rev-vdW-DF2//r²SCAN+rVV10 gives the reaction [C4H9S]* + HfI4 → I* + [C4H9S]HfI3 at a full inhibitor layer of butanethiol (bound by BuSH → C4H9S* + ½ H2; 6.1 per nm²) on clean W(110) surface (in-plane cell area 1.48 nm²) (remark: not checked against measurements; an inhibitor lifts off the surface, over an unknown barrier; from a constrained structure, not a true saddle) a transition-state energy (relative to the separated reactants) of 3.66 eV and an activation barrier (from the adsorbed state) of 4.06 eV. rev-vdW-DF2//r²SCAN+rVV10 predicts that HfCl4 adsorbed on a full inhibitor layer of 1,3-dimethylimidazol-2-ylidene (bound by IMe + H* → C5H9N2*; 0.8 per nm²) on amorphous HfO2 with 6.7 OH/nm² (in-plane cell area 1.19 nm²) (remark: not checked against measurements; one patch of a glass that a learned potential made) has a molecular adsorption energy (negative if bound) of -2.82 eV. transition-state theory on ωB97M-V//r²SCAN+rVV10 gives the reaction [C7H5O2]* + Hf(NMe2)4 → NMe2* + [C7H5O2]Hf(NMe2)3 (Hf(NMe2)4 = tetrakis(dimethylamido)hafnium) at a full inhibitor layer of benzoic acid (bound by PhCOOH + NH2* → C7H5O2* + NH3; 4.3 per nm²), less one molecule per cell, on a-Si3N4 with 4.3 NH2/nm² and 4.3 NH/nm² (A = 1.16 nm², P = 10 Pa) (remark: not checked against measurements; from a constrained structure, not a true saddle; its edge-sharing tetrahedra may be unusually reactive; one patch of a glass that a learned potential made; the final products' energy is unknown; the slab has a lower form; with estimated vibrations) a log10 of the net rate per site in s⁻¹, ignoring competing reactions (150 °C) of -45.2, a log10 of the net rate per site in s⁻¹, ignoring competing reactions (250 °C) of -37.9 and a log10 of the net rate per site in s⁻¹, ignoring competing reactions (350 °C) of -32.9. transition-state theory on rev-vdW-DF2//r²SCAN+rVV10 gives HfCl4 adsorbed on a full inhibitor layer of acetic acid (bound by AcOH → C2H3O2* + ½ H2; 5.2 per nm²) on distorted cubic TaN(100), bare (A = 1.54 nm², P = 10 Pa) (remark: not checked against measurements; its electronic state is in doubt; the ideal slab's distortion is peculiar to this cell; with estimated vibrations) a log10 of the equilibrium fractional coverage by the intact molecule, ignoring reactions (250 °C) of -10.5.